formula & space group & system & method & largest shift of a host atom [Å] \\
\hline
monoclinic SrCaZr$_{2}$Al$_{8}$ & Cm, monoclinic & neutral native Al interstitial, 36-atom cell & GGA-PBEsol & 0.945 \\
tetragonal TaAl & P4/mmm, tetragonal & neutral native Ta interstitial, 32-atom cell & GGA-PBE & 2.162 \\
trigonal InGa$_{3}$Al$_{2}$N$_{6}$ & P3m1, trigonal & neutral interstitial Li atom, 36-atom cell & GGA-PBEsol & 0.130 \\
cubic Yb (ytterbium) & Fm$\bar{3}$m, cubic & neutral interstitial H atom, 27-atom cell & GGA-PBEsol & 0.094 \\
tetragonal NbO$_{2}$ (niobium(IV) oxide) & I4$_{1}$/a, tetragonal & neutral interstitial H atom, 24-atom cell & GGA-PBE & 0.321 \\
orthorhombic Hf$_{3}$ZrO$_{8}$ & Pmm2, orthorhombic & neutral O vacancy (site 1 of 6), 48-atom cell & GGA-PBEsol & 0.160 \\
ferroelectric orthorhombic hafnium(IV) oxide & - & neutral interstitial Li atom, 24-atom cell & r²SCAN & 0.212 \\
BaSrNb2O6 & P4/mmm & neutral H interstitial, 30-atom cell & GGA-PBE & 0.562 \\
monoclinic GaAl$_{3}$O$_{6}$ & Pm, monoclinic & neutral interstitial H atom, 30-atom cell & GGA-PBEsol & 0.506 \\
monoclinic NbAs$_{2}$ (niobium diarsenide) & C2/m, monoclinic & neutral native Nb interstitial, 36-atom cell & GGA-PBE & 0.398 \\
monoclinic HfZrBr$_{8}$ & P2, monoclinic & neutral native Br interstitial, 30-atom cell & PBE+D3(BJ) & 0.809 \\
tetragonal GeSiO$_{4}$ & P$\bar{4}$2$_{1}$m, tetragonal & neutral native O interstitial, 24-atom cell & GGA-PBEsol & 0.706 \\